Simulation summary

Q: What does DFT-r2SCAN give for an O atom (bonded to 3 In and 1 Zn; 3.81 Å from the defect) at an O vacancy holding one H (charge -1; as H on metal; the missing O was bonded to 3 In; nearest metals In at 1.9 Å, In at 2.0 Å, In at 2.7 Å, Zn at 3.0 Å and Zn at 3.1 Å) in amorphous indium zinc oxide with an atomic In:Zn ratio of 2:1 (remark: such values missed their lab check; a learned potential made the glass; it may ionize in a larger cell; metals trap two of the electrons, and in HSE06 such forms are almost never as stable as charge +1)?
A: The NQCC C_Q for ¹⁷O is 3.52 MHz and the EFG tensor asymmetry is 0.41.